Simulation summary

With DFT-LDA, we obtain for Cd4SSe3 (Cm) (remark: doubtful: it includes the strain energy of another functional's geometry) an energy of formation of -0.6 eV/atom.
Calculations on MgSiO3 (R32) with DFT-LDA yield an energy of formation of -3.1 eV/atom. Experiment gives MgSiO3 (enstatite, Pbca) a formation enthalpy of -1548.9 kJ/mol (298 K).
With PET-MAD-S 1.6 (machine-learned potential), we obtain for CdScAsS (R3m) an energy of formation of -1.0 eV/atom.
Calculations on HfW2C2 (Immm) with r2SCAN meta-GGA yield an energy of formation of -0.3 eV/atom.
Calculations on Mo2PtRh (Cmmm) with HSE06 hybrid DFT yield an energy of formation of -0.3 eV/atom.
Calculations on InGaTe2 (P3m1) with rVV10 yield an energy of formation of -0.3 eV/atom.
Calculations on Ti6AgSn2 (P-62m) with optB88-vdW (remark: doubtful: it includes the strain energy of another functional's geometry) yield an energy of formation of 0.0 eV/atom.
Calculations on CrAl (Cmcm) with r2SCAN meta-GGA (remark: doubtful) yield an energy of formation of 0.2 eV/atom.
Calculations on ZrTiSi (P-62m) with r2SCAN+rVV10 yield an energy of formation of -0.9 eV/atom.
Calculations on Lu2PtAl3 (R-3m) with r2SCAN meta-GGA yield an energy of formation of -0.9 eV/atom.
With r2SCAN-L, we obtain for Cs2AgRhF6 (Fm-3m) an energy of formation of -2.2 eV/atom.
With PET-OMat-S (machine-learned potential), we obtain for BaAgCu (P-6m2) an energy of formation of -0.1 eV/atom.
Calculations on Na2POF5 (Imm2) with DFT (PBEsol) yield an energy of formation of -2.6 eV/atom.
Calculations on GaAl2P3 (P31m) with PET-MAD-S 1.6 (machine-learned potential) yield an energy of formation of -0.7 eV/atom.
Calculations on LaPtSn3 (I4mm) with r2SCAN meta-GGA yield an energy of formation of -0.7 eV/atom.
Calculations on NbAuLi (Cmme) with r2SCAN meta-GGA yield an energy of formation of -0.2 eV/atom.
With r2SCAN meta-GGA, we obtain for WPtAl (P4/nmm) an energy of formation of -0.3 eV/atom.
Calculations on Ga3BiSeTe5 (Cm) with rVV10 yield an energy of formation of -0.2 eV/atom.
With vdW-DF2, we obtain for Nb6Pt3Cu2Ni (C2/m) an energy of formation of -0.3 eV/atom.
Calculations on Sr2GaAl7 (P-4m2) with r2SCAN meta-GGA yield an energy of formation of -0.3 eV/atom.
With PET-MAD-S 1.6 (machine-learned potential), we obtain for Ca3Li2Al (P4/mmm) an energy of formation of -0.1 eV/atom.
Calculations on Ag2HgSiSe3Te (Cm) with r2SCAN meta-GGA yield an energy of formation of -0.3 eV/atom.
With DFT-LDA, we obtain for Pb2CdSn3S6 (C2/m) (remark: doubtful: it includes the strain energy of another functional's geometry) an energy of formation of -0.5 eV/atom.
With PET-OMat-S (machine-learned potential), we obtain for Mg5PdAl (P4/mmm) an energy of formation of -0.2 eV/atom.
With HSE06 hybrid DFT, we obtain for Ca3Hf2ZrSb6 (Cm) an energy of formation of -0.8 eV/atom.
With r2SCAN+SOC, we obtain for CuZr2As3 (P-4m2) an energy of formation of -0.8 eV/atom.
With DFT (PBEsol), we obtain for Pb2GeTe2F2 (P-4m2) an energy of formation of -1.0 eV/atom.
Calculations on Be3Hg2ZnS6 (P3m1) with r2SCAN+SOC yield an energy of formation of -0.7 eV/atom.
Calculations on MgHgSe2 (I-42d) with HSE06 hybrid DFT yield an energy of formation of -0.9 eV/atom.
Calculations on GaAlBAs3 (C2221) with DFT-LDA yield an energy of formation of -0.2 eV/atom.
Calculations on TiRuNiAl (P4mm) with AM05 yield an energy of formation of -0.7 eV/atom.
Calculations on Zr8Co3Ni (P422) with PET-OMat-S (machine-learned potential) yield an energy of formation of -0.3 eV/atom.